DFT results

Compound, Space group, Case, Method, Result
Fe3Si, Fm-3m, "In substituting for Si, 25% In", DFT (LDA), mean density of states in a window of roughly ±0.4 eV centred on EF 0.965 states/eV per atom; spin polarization P close to the Fermi level -3.09 %; total spin magnetic moment of the cell 20.39 μB; largest on-site spin moment 2.488 μB
BiPd4BaP2, "P4/mmm, No. 123", "Pb substituting for Bi, 1 in 4", r2SCAN+SOC, mean density of states in a window of roughly ±0.4 eV centred on EF 0.597 states/eV per atom
Cd3Se2Te, "Imm2, No. 44", -, HISS, computed Eg 1.6 eV
SbGaS2Te, "Cc, No. 9", "(010) facet, 18.6 Å film", N12, electron affinity (EA) 4.1 eV